Formula & Symmetry & System & Method & Remark & ΔE_sub [eV] \\
\hline
Be5Fe2Al4 & C2/m & Li-on-Be substitution (Li_Be) (site 3 of 3), substitution level 1/15 & vdW-DF-cx & doubtful: it includes the strain energy of another functional's geometry & 1.13 \\